gaseous ScCl3(NCMe), name: (acetonitrile)trichloroscandium; ωB97M-V without VV10//ωB97X-D3(BJ) (remark: not checked against measurements); orientationally averaged static electronic polarizability 15.8 Å³